Calculated properties

At the the study of adsorption in the RPA (on RPBE's orbitals and r2SCAN's structures) level, BeGeP2 (110) in I-42d, #122 (sites: 1) shows an oxygen adsorption energy in the random phase approximation of -0.17 eV, a sulfur adsorption energy in the random phase approximation of -0.36 eV and a RPA adsorption energy of O relative to that of S of 0.18 eV.
At the RPA, on RPBE's structures level, Be2CaP2 (10-11) in P-3m1, #164 (sites: 1) shows an oxygen adsorption energy in the random phase approximation of -0.13 eV, a sulfur adsorption energy in the random phase approximation of -0.67 eV and a RPA adsorption energy of O relative to that of S of 0.54 eV.
According to RPA, on RPBE's structures, the (100) surface of rock-salt ZrC in Fm-3m (sites: 1) has an oxygen adsorption energy in the random phase approximation of -0.22 eV.
At the the study of adsorption in the RPA (on RPBE's orbitals and r2SCAN's structures) level, BiAuAs (100) in P213, #198 (sites: 1) shows an oxygen adsorption energy in the random phase approximation of 1.15 eV, an OOH adsorption energy E_ads calculated within the random-phase approximation (RPA) of 3.68 eV and a ΔE_O* − ΔE_OOH* at the RPA level of -2.53 eV.
According to RPA, on RPBE's structures, Y2B4C (112) in Immm, #71 (sites: 1) has an oxygen adsorption energy in the random phase approximation of -2.64 eV.
According to the study of adsorption in the RPA (on RPBE's orbitals and r2SCAN+rVV10's structures), the (110) surface of Cd2TeSe in I-42d (sites: 1) has an oxygen adsorption energy in the random phase approximation of 2.09 eV, a sulfur adsorption energy in the random phase approximation of 0.61 eV and a RPA adsorption energy of O relative to that of S of 1.47 eV.
According to RPA, on RPBE's structures, Pd2BaSe4 (001) in P21/m, #11 has an oxygen adsorption energy in the random phase approximation of 1.32 eV.
At the RPA, on RPBE's structures level, PbAu3K2 (001) in Pmma, #51 (sites: 1) (remark: relaxed again to a volume 11% larger than its try's) shows an oxygen adsorption energy in the random phase approximation of 0.56 eV.
According to RPA, on RPBE's structures, the (100) surface of BiPdS in P213 (sites: 2) has an oxygen adsorption energy in the random phase approximation of 1.91 eV.